First-principles data

r²SCAN+rVV10 shifted to the HSE06 gap run on RbNbOBr2Cl2 in No. 5 finished: refractive index extrapolated to infinite wavelength = 2.01, high-frequency dielectric constant ε_∞ = 4.04, refractive index at 589 nm = 2.11, double refraction at long wavelengths = 0.202, 589 nm birefringence = 0.281, constringence = 12
r²SCAN+rVV10 run on La6Si2AsI3 in No. 12 finished: formation energy from the elements = -1.35 eV/atom